HfAuAl [P-6m2, No. 187], neutral v_Au, 36 atoms per supercell, pure elements as reference; r2SCAN; formation energy E_f 2.7 eV
SrCaHf2O6 [Imm2, No. 44], neutral v_O (site 1 of 3), 30 atoms per supercell, pure elements as reference; PBEsol; formation energy E_f 6.6 eV
K2FeO6I [Fm-3m, No. 225], neutral He_i, 40 atoms per supercell, pure elements as reference; r2SCAN+rVV10 (remark: not the ground state); formation energy E_f 1.8 eV
Sr3ZrFe2O9 [P-3m1], neutral Fe vacancy, 45-atom cell, from the pure elements; HSE06 (remark: doubtful: it includes the strain energy of another functional's geometry); formation energy E_f 9.2 eV